[HISS] C48H26N20 (P-1), at 1.5 GPa (remark: doubtful: the gap is so narrow that the bands may be crossed or inverted): computed band gap = 0.11 eV